DFT-LDA run on MoRuGe4 [P21/m, #11] finished: calculated band gap = 0.00 eV
HSE06 hybrid DFT run on Y2ZnMnO6 [C2/m, #12], Fe_Mn defect, 1 in 4 finished: lattice constant a = 9.335 Å, lattice constant b = 5.300 Å, lattice constant c = 5.343 Å, mean distance from the doped site to its 6 nearest neighbours = 1.917 Å, change in volume per atom = 0.523 %
mBEEF run on NbMo3S2Se6 [Cm, #8], S_Se[0] defect (site 2 of 6), 24-atom cell finished: density of states within about 0.4 eV of the Fermi level = 0.299 states/eV per atom
HSE06 hybrid DFT run on ScMnFe4 [F-43m, #216], Fe_Mn[0] defect, 24-atom cell finished: density of states within about 0.4 eV of the Fermi level = 0.568 states/eV per atom, spin polarisation near the Fermi level = -64.79 %, net spin moment of the cell = 53.56 μB, largest spin moment on one atom = 4.049 μB
r2SCAN meta-GGA run on FeNi6 [R-3, #148], (10-11) face, 12.3 Å film finished: density of states within about 0.2 eV of the Fermi level = 0.982 states/eV per atom, spin polarisation near the Fermi level = -69.32 %, largest spin moment on one atom = 3.156 μB
r2SCAN meta-GGA run on Ca2Bi2O7 [Imma, #74], As_Bi defect (site 1 of 2), 1 in 8 finished: lattice constant a = 7.564 Å, lattice constant b = 10.51 Å, lattice constant c = 7.598 Å, mean distance from the doped site to its 6 nearest neighbours = 1.859 Å, change in volume per atom = -2.843 %
MS-B86bl run on SrGeSe3 [C2/m, #12], (0 0 1) face, 4.7 Å film finished: ionization energy = 5.49 eV
r2SCAN meta-GGA run on LaRuIrB2 [I-4m2, #119], (1 0 0) face, 3.9 Å film finished: density of states within about 0.2 eV of the Fermi level = 0.656 states/eV per atom
HSE06+D3(BJ) run on 6R-TaSe2 [R3m, #160], Gd_Ta defect (site 2 of 2), 1 in 8 finished: net spin moment of the cell = 7.84 μB, largest spin moment on one atom = 7.078 μB
r2SCAN+rVV10 run on VIn15 [C2, #5], far pair finished: density of states within about 0.4 eV of the Fermi level = 0.475 states/eV per atom, spin polarisation near the Fermi level = 10.28 %, net spin moment of the cell = 6.661 μB, largest spin moment on one atom = 3.055 μB
r2SCAN meta-GGA run on TaW3N4 [Pmm2] finished: lattice constant a = 2.873 Å, lattice constant b = 2.884 Å, lattice constant c = 9.963 Å
MACE-MPA-0 (machine-learned potential) run on Ag2ZnSnS2Te2 [Fmm2, #42], Ag_Te[0] defect, 32-atom cell, from the pure elements finished: defect formation energy = 1.11 eV